CdPdF6 [R-3], Li on Cd's site by r²SCAN with HSE06 band edges (remark: further charges may be stable) => no. of unpaired electrons for defect charge 0 1, no. of unpaired electrons for defect charge -1 0.00